Task: estimate the PBE0-D3(BJ) result for gaseous AlEt3(PH3).
Answer: Al-C bond length (central atom to ligand) 1.983 Å, Al-P bond length (central atom to ligand) 2.585 Å, central Al atomic charge from intrinsic atomic orbitals 0.91 e and Bader charge of the central Al atom 2.29 e